First-principles data

V3OsBe3 (P6mm, hexagonal) was studied in r2SCAN meta-GGA, where its largest atomic moment equals 1.00 μB, its magnetisation equals 0.25 T and its size of the spin polarisation at Fermi level equals 23 %.
HoIrB2 (Pnma) was studied in DFT (PBE), where its volume equals 12 Å³ per atom.
Within HSE06 hybrid DFT, Na3CuF4 (Cm, monoclinic) is found to have a calculated least direct gap of 4.43 eV.
Cs2NaAuF6 (I4/mmm, tetragonal) was studied in r2SCAN+rVV10, where its magnetic moment equals 0.0 μB per atom.
CdFeF5 (C2/c, monoclinic) was studied in r2SCAN+U, where its largest atomic moment equals 4.05 μB, its magnetisation equals 0.00 T and its lead of parallel spins over the best other order equals -39 meV per magnetic atom.
KNbO2 (P63/mmc, hexagonal) was studied in HSEsol, where its formation energy equals -2.3 eV per atom.
Within r2SCAN meta-GGA, ordered Na0.2Li0.8F (R-3m, rhombohedral) is found to have a magnetic moment of 0.0 μB per atom.
When TiO2 (phase not stated) is measured, the density is 4.1 g/cm³ and the cohesive energy is 6.47 eV per atom. Within DFT (PBE), titanium dioxide (Pnma, orthorhombic) is found to have a density of 2.61 g/cm³, an energy above competing phases of 12 meV/atom and a cohesive energy of 6.89 eV/atom.